First-principles data

r²SCAN+rVV10 gives a surface Ni atom (bonded to 4 Si, and to I of the adsorbate; 0.1 Å above the adsorbate-free surface's top heavy atom) beside reacted SiH2I2 (split into SiH2 (on Ni and Si), I (on Ni) and I (on Si)) on bare NiSi(010), in the setting Pnma, whose b is the shortest axis (coverage 0.89 per nm²) (remark: the thin slab distorts; the surface is metastable, as it has a lower form; other products may be lower) a shortest Ni–Si bond length of 2.22 Å, a longest Ni–Si bond length of 2.38 Å and a Ni(surface)-I(adsorbate) bond distance of 2.61 Å.